First-principles data

1. gaseous ZrCl3(StBu)⁺, doublet, cation of: (tert-butanethiolato)trichlorozirconium: ωB97X-D3(BJ) largest Cl-Zr-S angle 110 degrees